Computed values

* wolframite-type FeVO4 (P2/c), (001) surface, 9.5 Å film: TASK (remark: not the ground state) magnetization M 0.8 μB per atom
* Pd2NiAu (R-3m), (10-10) face, film thickness 6.4 Å: LDA magnetization M 0.3 μB per atom
* MnPtCuAl, (110)-oriented slab, thickness ≈ 11 Å, Cd substituted for the outermost Al: r2SCAN magnetization M 1.1 μB per atom
* TiBr2I (Cmcm): rev-vdW-DF2 (remark: doubtful: the cell's symmetry or starting geometry may have kept it from a lower structure) magnetization M 0.0 μB per atom
* PtNi2Cu3 (P3m1), (11-20) surface, 7.8 Å film: HISS (remark: doubtful: the run may have ended in a false, metastable or unconverged electronic or spin state) magnetization M 0.3 μB per atom
* CoPd4Ni3 (P3m1), (11-20) face, film thickness 5.3 Å: r2SCAN magnetization M 0.7 μB per atom
* BaLu2NiO5 (Immm): PBEsol+SOC magnetization M 0.2 μB per atom
* BaCuCrTe3 (P21/m), (010) surface, 6.3 Å film: HISS magnetization M 0.5 μB per atom
* Ti2Co3Al2 (R3m): PBEsol (remark: doubtful: two programs disagree under PBEsol) magnetization M 0.2 μB per atom
* PdNi2 (P-3m1), (10-10) surface, 4.5 Å film: vdW-DF2 magnetization M 0.6 μB per atom
* FeCo5 (P-3m1), (10-10) face, film thickness 13.6 Å: HSE06 (remark: doubtful: the cells may differ in a second way, such as a distortion that only some of them made, so their differences needn't come from the stated change) magnetization M 2.0 μB per atom
* MgCo3Al2, (110)-oriented slab, thickness ≈ 8 Å, Tl substituted for the outermost Al: HSE06 magnetization M 0.8 μB per atom
* CoPtPdNi (I-4m2), (100) face, film thickness 5.6 Å: BLYP magnetization M 0.9 μB per atom
* Gd2Ge2O7 (C2/m), (110) face, film thickness 5.5 Å: r2SCAN+SOC magnetization M 1.3 μB per atom
* CoPd3Ni4 (I4/mmm), (100) face, film thickness 7.4 Å: HISS (remark: doubtful: the cells may be in different spin or electronic states, so their differences needn't come from the stated change) magnetization M 0.8 μB per atom
* Ir2Co8NiPt (C2): PBEsol magnetization M 1.2 μB per atom
* RhNi4 (I4/m), (100) face, film thickness 8.4 Å: r2SCAN+rVV10 magnetization M 0.9 μB per atom
* NaNiO2 (Pmmn), (100) surface, 11.2 Å film: mBEEF magnetization M 0.3 μB per atom
* CoPd2 (Immm), (001) face, film thickness 16.2 Å: BEEF-vdW magnetization M 0.9 μB per atom
* Fe2Co3, (0001)-oriented slab, t_film ≈ 8 Å, surface ∥ parent {111}_cubic: WC magnetization M 2.1 μB per atom
* NaRhF6 (Fm-3m): LDA magnetization M 0.2 μB per atom
* Fe3Co3Ni (Fmm2): r2SCAN magnetization M 2.1 μB per atom
* Gd2Pd4SiGe3 (Amm2): HISS magnetization M 1.4 μB per atom
* CaCoPdGe2 (I-4m2): r2SCAN magnetization M 0.2 μB per atom
* Cs2NaMnH6 (P-3m1): LDA+SOC magnetization M 0.2 μB per atom
* MoRu4Co (P-6m2), (11-20) face, film thickness 5.4 Å: r2SCAN+rVV10 magnetization M 0.6 μB per atom
* Fe3Al (I4/mmm), (100) surface, 8.0 Å film: HISS (remark: doubtful: the run may have ended in a false, metastable or unconverged electronic or spin state) magnetization M 2.0 μB per atom
* Zr4Ir4FeCoNi2Al4 (I-42m): WC magnetization M 0.1 μB per atom
* MnOF2 (P21/c), (010) surface, 9.8 Å film: PBEsol magnetization M 1.0 μB per atom
* Ca2VO4, (010)-oriented slab, thickness: approx. 14 Å, indexing: ordered cell, substitution: Pb for outermost Ca: HSE06 magnetization M 0.1 μB per atom
* ZrCo2Ni4 (I4/mmm), (101) face, film thickness 3.7 Å: BEEF-vdW magnetization M 0.6 μB per atom
* MnFe4Ni5 (P4/m), (101) face, film thickness 8.9 Å: r2SCAN+rVV10 magnetization M 2.0 μB per atom